Simulation summary

## gas-phase CHF2⁺ formation via e⁻ + CF3CH2CHF2 → CF3CH2 + CHF2⁺ + 2e⁻, parent molecule: 1,1,1,3,3-pentafluoropropane
r²SCAN-D4//ωB97X-D3(BJ) results
thermochemical threshold energy at 0 K: 12.50 eV

## amorphous ternary oxide containing gallium and zinc in a mole ratio of 2 to 1, Zn atom (neighbours O at 1.93, 1.93, 1.95 and 2.15 Å; nearest metal Zn at 3.02 Å), pristine structure from quench run 2
r²SCAN ΔSCF results
remark: not checked against measurements; a learned potential made the glass
core-level Zn 2p binding-energy shift (relative to its element's mean in the defect-free film): -0.14 eV